Q: What does HSE06 give for CdCu4Sc (F-43m, No. 216)?
A: The V/N is 14.7 Å³ per atom.

Q: What does PET-OMat-S+D3(BJ) (machine-learned potential) give for ScAl3N4 (Pm) (+3% biaxial strain in the (100) plane)?
A: The energy difference ΔE with respect to the unstrained lattice is 18.30 meV per atom and the direction-averaged in-plane stress σip (positive for tension) is 8.136 GPa.

Task: estimate the PBE0 result for YCrF6 (R-3).
Answer: magnetization M 0.38 μB/atom

Task: estimate the rSCAN result for MgBa2TeO6 (Fm-3m, No. 225).
Answer: formation energy -2.54 eV atom⁻¹

Q: What does r2SCAN+D3(BJ) give for SnS2 (P21/c, No. 14)?
A: The minimum optical phonon frequency ω_min at the Γ point (imaginary modes negative) is 40.74 cm⁻¹.

Q: What does r2SCAN give for ThCaRb2S4 (P2/m, No. 10)?
A: The formation energy is -2.10 eV atom⁻¹.

Task: estimate the GFN1-xTB (tight binding) result for wurtzite BeSe (biaxial ε∥ = +3%, (11-20) plane).
Answer: energy difference ΔE with respect to the unstrained lattice 19.44 meV per atom and direction-averaged in-plane stress σip (positive for tension) 5.805 GPa

Q: What does r2SCAN give for zinc blende InSb (F-43m, No. 216) (uniaxially strained by +1.2% along [110])?
A: The energy difference ΔE with respect to the unstrained lattice is 0.832 meV per atom and the axial stress under uniaxial loading (tensile positive) is 0.654 GPa.

Task: estimate the vdW-DF3-opt1 result for ZrSc2ZnN4 (I-4, No. 82).
Answer: CBM effective mass 4.78 m_e

Task: estimate the HSE06+D3(BJ) result for H2ScBr5 (P1, No. 1).
Answer: V/N 24.9 Å³ per atom

Task: estimate the HSE12 result for ordered PTeSe0.5S0.5 (P-1, No. 2).
Answer: computed Eg^dir 1.371 eV

Q: What does HSE06 give for ordered Mg0.5Cd0.5Se0.5Te0.25S0.25 (P1, No. 1)?
A: The formation energy is -1.03 eV atom⁻¹.